Computed values

When LaLuO3 in P3m1 is calculated with PBE, the calculated smallest valence-to-conduction band gap at the same k-point is 4.311 eV. Measurements on LaLuO3 (perovskite, Pnma) find an optical gap of 5.6 eV.
We ran PBE on trigonal MgCaSrBaSi₂O₈ in P3m1, no. 156 and found that its V/N is 13.2 Å^3/atom.